DFT results

According to r²SCAN, Al3 Ni1 [Pnma] (D0_11 (Fe3C-type), axes ordered c < a < b, relaxed shear in the (010)[100] system) has an ε⊥ (normal to the slip plane) at shear strain γ = 21% of 1.7 %, an ε⊥ (normal to the slip plane) at shear strain γ = 22.8% of 2.2 % and an ε⊥ (normal to the slip plane) at shear strain γ = 24.5% of 3.0 %.
According to r²SCAN, Ba1 O3 Ti1 [P4mm] (tetragonal perovskite phase, [101] shear on (010), remaining stresses relaxed to zero) (remark: in r2SCAN the structure is unstable, or nearly so, even before it's strained; the structure may change to another form before the highest stress) has an ε⊥ (normal to the slip plane) at shear strain γ = 15.8% of 13.2 %, an ε⊥ (normal to the slip plane) at shear strain γ = 17.5% of 16.0 %, an ε⊥ (normal to the slip plane) at shear strain γ = 19.2% of 19.4 %, an ε⊥ (normal to the slip plane) at shear strain γ = 21% of 22.5 %, an ε⊥ (normal to the slip plane) at shear strain γ = 24.5% of 27.2 % and an ε⊥ (normal to the slip plane) at shear strain γ = 28% of 30.4 %.